Calculated properties

[LAK on r²SCAN geometries] amorphous InGaZnO4 of low density (5.24 g/cm³), O atom (bonded to 1 In, 1 Ga and 1 Zn; 3.58 Å from the defect) at interstitial H (charge -1; as a hydroxyl; nearest metals Ga at 2.4 Å, Zn at 2.8 Å, In at 2.9 Å, Ga at 3.0 Å and Ga at 3.2 Å) (remark: such values missed their lab check; a learned potential made the glass; it may ionize in a larger cell; metals trap two of the electrons, and in HSE06 such forms are almost never as stable as charge +1; includes a lasting rearrangement of the glass): ¹⁷O quadrupole coupling constant (C_Q) = 4.54 MHz